First-principles data

crystal & space group & theory & min. optical phonon freq. at Γ (imag. as negative) [cm-1] \\
\hline
InAu$_{2}$SnBi & C2/m, no. 12 & r²SCAN & 11.89 \\
Co$_{2}$ZrGe$_{2}$ & I4/mmm, no. 139 & GGA-PBEsol & 143.6 \\